First-principles data

We ran CCSD(T)//ωB97X-D3(BJ) on the gas-phase dissociative ionization e⁻ + HfCl(NH2)3 → Hf(NH2)3 + Cl⁺ + 2 e⁻ (remark: not checked against measurements) and found that its 0 K thermochemical limit for the reaction is 18.37 eV.
We ran ωB97M-V//ωB97X-D3(BJ) on the gas-phase ion-pair formation e⁻ + SnMeI → SnI⁺ + CH3⁻ + e⁻ (remark: not checked against measurements) and found that its 0 K thermochemical limit for the reaction is 9.28 eV.
We ran ωB97M-V//ωB97X-D3(BJ) on the gas-phase dissociative electron attachment e⁻ + InCl(NH2) → In(NH2) + Cl⁻ (remark: not checked against measurements) and found that its 0 K thermochemical limit for the reaction is -1.31 eV.
We ran r2SCAN-D4//ωB97X-D3(BJ) on the gas-phase dissociative ionization e⁻ + GaBr3(SMe2) → GaBr2(SMe2) + Br⁺ + 2 e⁻ (remark: not checked against measurements) and found that its 0 K thermochemical limit for the reaction is 15.53 eV.
When the Ni(OH) + Cl⁻ channel of DEA to gaseous NiCl(OH) is calculated with r2SCAN-D4//ωB97X-D3(BJ) (remark: not checked against measurements), the 0 K thermochemical limit for the reaction is 0.90 eV.
When the gas-phase dissociative ionization e⁻ + IrCp(C2Me2) → Ir(C2Me2) + Cp⁺ + 2 e⁻ (C2Me2: 2-butyne) is calculated with B2GP-PLYP-D3(BJ)//ωB97X-D3(BJ) (remark: not checked against measurements), the 0 K thermochemical limit for the reaction is 13.25 eV.
When the gas-phase dissociative electron attachment e⁻ + MoCp2Me2 → MoCp2Me⁻ + CH3 is calculated with r2SCAN-D4//ωB97X-D3(BJ) (remark: not checked against measurements), the 0 K thermochemical limit for the reaction is 1.00 eV.
We ran r2SCAN-D4//ωB97X-D3(BJ) on electron ionization of gaseous RuBr$_{2}$(CO)$_{4}$ with neutral loss of RuBr$_{2}$(CO)$_{3}$ to leave CO⁺ and 2 free electrons (remark: not checked against measurements) and found that its 0 K thermochemical limit for the reaction is 15.07 eV.
When the gas-phase ion-pair formation e⁻ + Si(vinyl)Cl → SiCl⁺ + C2H3⁻ + e⁻ is calculated with B2GP-PLYP-D3(BJ)//ωB97X-D3(BJ) (remark: not checked against measurements), the 0 K thermochemical limit for the reaction is 10.26 eV.
We ran B2GP-PLYP-D3(BJ)//ωB97X-D3(BJ) on the gas-phase dissociative electron attachment e⁻ + CoCl2(NHMe2) → CoCl2⁻ + HNMe2 (remark: not checked against measurements; spin-contaminated) and found that its 0 K thermochemical limit for the reaction is -1.34 eV.
We ran PBE0-D3(BJ)//ωB97X-D3(BJ) on the gas-phase dissociative ionization e⁻ + ZnMe(nPr) → Zn(nPr)⁺ + CH3 + 2 e⁻ (remark: not checked against measurements) and found that its 0 K thermochemical limit for the reaction is 9.81 eV.
When the gas-phase dissociative ionization e⁻ + PH(NMe2) → P(NMe2) + H⁺ + 2 e⁻ is calculated with PBE0-D3(BJ)//ωB97X-D3(BJ) (remark: not checked against measurements), the 0 K thermochemical limit for the reaction is 16.77 eV.